r2SCAN+U run on lithium iron oxide Li8FeO6 [P-1] finished: net moment = 0.0 μB per atom